Calculated properties

At the DFT (r2SCAN) level, Ag₄ZnIn₂ (C2/m, #12) shows a mean Bader charge (Ag) of -0.21 e, a mean Bader charge (Zn) of 0.24 e and a mean Bader charge (In) of 0.30 e.

According to r2SCAN+rVV10, NaBaGaSe₃ (Pnma, #62) has an electrons per atom (filled shells, Ba 5p) of 6.0, a band centre from the valence band top (filled shells, Ba 5p) of -12.61 eV, an electrons per atom (filled shells, Ga 4s) of 1.0, a band centre from the valence band top (filled shells, Ga 4s) of -7.17 eV, an electrons per atom (filled shells, Ga 4p) of 1.8 and an electrons per atom (filled shells, Se 4p) of 5.0.

According to DFT (r2SCAN), Ce₅B₂N₆ (C2/m, #12) has a magnetisation of 0.25 T and a spin polarisation at Fermi level of 66 %.

At the DFT (r2SCAN) level, SrAgAlGe2 (I-4m2) shows a states at the Fermi level per eV per atom of its element (Sr 4d) of 0.40, a states at the Fermi level per eV per atom of its element (Ag 4d) of 0.090, a states at the Fermi level per eV per atom of its element (Al 3p) of 0.26, a states at the Fermi level per eV per atom of its element (Ge 4s) of 0.14 and a states at the Fermi level per eV per atom of its element (Ge 4p) of 0.31.